First-principles data

Q: What does DFT (LDA) give for Sn2VTiS8 [P2/m] (remark: doubtful: it includes the strain energy of another functional's geometry)?
A: The energy of formation is -0.79 eV/atom.

Q: What does DFT-r2SCAN give for a silver-on-titanium substitution in C54 TiSi2 (substituted fraction x = 1/12)?
A: The substitution energy is 3.80 eV.

Task: estimate the HISS result for a (101)-oriented NiPt5Fe4 surface [P4/mmm] (10.6 Å slab) (remark: doubtful: the cells may be in different spin or electronic states, so their differences needn't come from the stated change).
Answer: largest spin moment on one atom 3.537 μB

Q: What does DFT-r2SCAN give for a bismuth-on-cadmium substitution (site 3 of 4) in Zn2Cd4Se3Te3 [P3m1] (substituted fraction x = 1/12)?
A: The lattice constant a is 4.365 Å, the lattice constant c is 22.01 Å, the mean distance from the doped site to its 4 nearest neighbours is 2.986 Å and the change in volume per atom is 1.601 %.

Task: estimate the HSE03 result for a (100)-oriented NaAsS2 surface [C2/c] (13.2 Å slab).
Answer: ionization energy 5.34 eV

Q: What does DFT-PBEsol give for neutral antisite cobalt on the scandium sublattice in In4Co2Sc3 [P-6] (27-atom supercell, elemental reference states)?
A: The defect formation energy is 2.65 eV.

Q: What does DFT-r2SCAN give for a (010)-oriented Ca6O5F surface [C2/m] (5.1 Å slab)?
A: The computed band gap is 0.00 eV.

Task: estimate the WC result for a (110)-oriented GaCoRuV surface [F-43m] (8.2 Å slab).
Answer: net moment 0.00 μB/atom

Q: What does DFT-PBEsol give for SnGa2Au2 [P63/mmc]?
A: The energy of formation is -0.24 eV/atom.

Task: estimate the DFT-PBEsol result for MoRu2Ni [Imm2].
Answer: lowest optical phonon at the zone centre (negative if imaginary) 138.5 cm⁻¹

Task: estimate the DFT-r2SCAN result for a (110)-oriented SnGe2Se2Te surface [Cmc21] (11.4 Å slab).
Answer: surface energy 0.08 J/m2

Q: What does r2SCAN+rVV10 give for Ni substituting for Ge in hexagonal-diamond Ge [P63/mmc] (1 in 48) (remark: doubtful)?
A: The substitution energy is 1.15 eV.

Task: estimate the DFT-r2SCAN result for TaCr3Cu2S8 [P2/m] (remark: not the ground state).
Answer: density of states within about 0.4 eV of the Fermi level 0.132 states/eV per atom, spin polarisation near the Fermi level 14.46 % and largest spin moment on one atom 2.920 μB

Q: What does DFT-r2SCAN give for a (11-20)-oriented In4Ag2Au3 surface [P3m1] (9.0 Å slab)?
A: The surface energy is 0.73 J/m2.

Q: What does r2SCAN+D3(BJ)-ATM give for a vanadium-on-molybdenum substitution (next to 3 S and 3 Se) in ordered W0.5Mo0.5S1.25Se0.75 [Cm] (substituted fraction x = 1/4) (remark: doubtful: the moment doesn't fit the electron count, so bands are partly filled on this k-mesh)?
A: The net spin moment of the cell is 0.684 μB and the largest spin moment on one atom is 0.478 μB.

Task: estimate the HSE12 result for SnCoF6 [R-3].
Answer: largest spin moment on one atom 2.751 μB

Q: What does DFT-r2SCAN give for a neutral missing zinc atom (next to 4 S) in Zn3Cd3S4Se2 [P-4m2] (24-atom supercell, elemental reference states)?
A: The defect formation energy is 4.51 eV.

Q: What does DFT-PBEsol give for CdHg3Zn2S6 [Cm]?
A: The lattice constant a is 6.952 Å, the lattice constant b is 4.014 Å and the lattice constant c is 20.03 Å.

Task: estimate the DFT-PBEsol result for a (100)-oriented PtCo2Mo surface [I-4m2] (5.5 Å slab).
Answer: net moment 0.57 μB/atom

Task: estimate the DFT-HSE06 result for a (10-10)-oriented CoFe4 surface [P-3m1] (6.3 Å slab).
Answer: computed band gap 0.00 eV

Task: estimate the DFT-HSE06 result for the (010) surface of Al3As2Sb [Pmn21] (12.4 Å film).
Answer: computed band gap 1.32 eV

Task: estimate the BEEF-vdW result for W3ZrHf2N6 [P3].
Answer: energy of formation -0.93 eV/atom

Task: estimate the DFT-r2SCAN result for Ni2PtAgCu4 [Pmm2].
Answer: mean distance from Pt to its 12 nearest neighbours 2.617 Å

Q: What does TM give for a (11-20)-oriented GaCuPdBa surface [R3m] (8.7 Å slab)?
A: The work function is 3.01 eV.